First-principles data

gas-phase dissociative electron attachment e⁻ + MoCpMe → MoCp⁻ + CH3 by PBE0-D3(BJ)//ωB97X-D3(BJ) (remark: not checked against measurements) -> thermochemical threshold Eth(0 K) 2.02 eV
gas-phase dissociative electron attachment e⁻ + ZrEt4 → ZrEt3 + C2H5⁻ by B2GP-PLYP-D3(BJ)//ωB97X-D3(BJ) (remark: not checked against measurements) -> thermochemical threshold Eth(0 K) 3.32 eV
O-atom loss on electron ionization of gaseous PtOBr2 (products: PtBr2⁺ + O + 2 e⁻) by ωB97M-V//ωB97X-D3(BJ) (remark: not checked against measurements; a ground state's spin is unsure) -> thermochemical threshold Eth(0 K) 12.49 eV
electron-attachment-induced cleavage of vapor-phase CClBrI2 into neutral CClBrI and the atomic iodine anion by ωB97M-V//ωB97X-D3(BJ) (remark: not checked against measurements) -> thermochemical threshold Eth(0 K) -1.36 eV
gas-phase ion-pair formation e⁻ + HfCl3(SMe) → HfCl2(SMe)⁺ (rearranged) + Cl⁻ + e⁻ by PBE0-D3(BJ)//ωB97X-D3(BJ) (remark: not checked against measurements) -> thermochemical threshold Eth(0 K) 8.89 eV
the gas-phase ion-pair formation e⁻ + WO(OH)2 → WO(OH)⁺ + OH⁻ + e⁻ by ωB97M-V//ωB97X-D3(BJ) (remark: not checked against measurements) -> thermochemical threshold Eth(0 K) 11.74 eV
the gas-phase dissociative electron attachment e⁻ + MgCl(NMe2) → MgCl + NMe2⁻ by PBE0-D3(BJ)//ωB97X-D3(BJ) (remark: not checked against measurements) -> thermochemical threshold Eth(0 K) 2.22 eV
gas-phase dissociative ionization e⁻ + AlMe3(thf) → AlMe3⁺ + THF + 2 e⁻, thf: tetrahydrofuran by ωB97M-V//ωB97X-D3(BJ) (remark: not checked against measurements) -> thermochemical threshold Eth(0 K) 9.87 eV
F-atom loss on electron ionization of gaseous TiF2(OH)2 (products: TiF(OH)2⁺ + F + 2 e⁻) by r2SCAN-D4//ωB97X-D3(BJ) (remark: not checked against measurements) -> thermochemical threshold Eth(0 K) 13.73 eV
gas-phase SH⁺ formation via e⁻ + PH2(SH) → PH2 + SH⁺ + 2e⁻ by CCSD(T)//ωB97X-D3(BJ) (remark: not checked against measurements) -> thermochemical threshold Eth(0 K) 13.09 eV
gas-phase ion-pair dissociation e⁻ + BH(CO) → B(CO)⁺ + H⁻ + e⁻ by ωB97M-V//ωB97X-D3(BJ) (remark: not checked against measurements) -> thermochemical threshold Eth(0 K) 12.16 eV
Br-atom loss on electron ionization of gaseous TaCl2Br3 (products: TaCl2Br2⁺ + Br + 2 e⁻) by PBE0-D3(BJ)//ωB97X-D3(BJ) (remark: not checked against measurements) -> thermochemical threshold Eth(0 K) 9.92 eV